First-principles data

intermetallic Ni₃PdAl₄ in P4/mmm
functional: r2SCAN meta-GGA
number of electrons in occupied 3d states per Ni atom: 9.0
mean energy of the filled nickel 3d states measured from the Fermi level: -2.29 eV
number of electrons in occupied 4d states per Pd atom: 9.3
mean energy of the filled palladium 4d states measured from the Fermi level: -4.59 eV
number of electrons in occupied 3p states per Al atom: 2.3
mean energy of the filled aluminum 3p states measured from the Fermi level: -4.52 eV

BaH₂S₈ in P-1
functional: r2SCAN+rVV10
number of electrons in occupied 5p states per Ba atom: 6.0
band center ε_5p − E_VBM of occupied Ba states: -12.67 eV
number of electrons in occupied 1s states per H atom: 0.6
band center ε_1s − E_VBM of occupied H states: -5.82 eV
number of electrons in occupied 3p states per S atom: 4.3
band center ε_3p − E_VBM of occupied S states: -3.38 eV